cubic TcIr₇ in Fm-3m by DFT-r2SCAN → ΔE_f -0.07 eV atom⁻¹
orthorhombic WNi₃ (100) surface in Pmmn, non-spin-polarized by DFT-r2SCAN → work function 5.19 eV
orthorhombic BiTi₈O₇ in Cmmm, neutral O monovacancy by DFT-r2SCAN → vacancy-induced change in total magnetic moment 0.31 μ_B
monoclinic Mn₂VO₅ (100) surface in C2/c by r²SCAN+rVV10 → ionisation energy 5.50 eV
cubic RaO in Fm-3m, non-spin-polarized by DFT-HSE06 → cell volume per atom 23.3 Å³ per atom
cubic ScCu₃ (100) surface in Pm-3m by the study of adsorption in BEEF-vdW (on RPBE's structures) → BEEF-vdW error estimate for E_ads(S) 0.23 eV
FeO in I-4m2 by r²SCAN+U → K_0 113 GPa [expt.: FeO (Fm-3m): bulk modulus 155 GPa (298 K)]
tetragonal Ag₈Cu₈Hg₈Ge₇VS₃₂ in I-4 by DFT-r2SCAN → ΔE_f -0.36 eV atom⁻¹
orthorhombic LiCuMnCl₄ in Imma by r²SCAN+U+rVV10 → crystal elongation from the Wulff construction 1.1, flatness of the crystal's equilibrium form 1.26, surface area fraction of the dominant form on the equilibrium crystal shape 41 %, Wulff-shape surface energy Σγ_hkl A_hkl/ΣA_hkl 0.35 J m⁻², 5 nm particle formation energy -1.391 eV atom⁻¹, sphericity of the equilibrium crystal shape 0.91
hexagonal IrAl₃ (10-11) surface in P6₃/mmc by DFT-r2SCAN → E_surf 1.31 J m⁻²
triclinic Ag₄Ir₃V(SO₄)₈ in P-1 by r²SCANh → theoretical band-gap energy 2.00 eV
orthorhombic WIr₂ (103) surface in Pnma by DFT-r2SCAN → work function 5.02 eV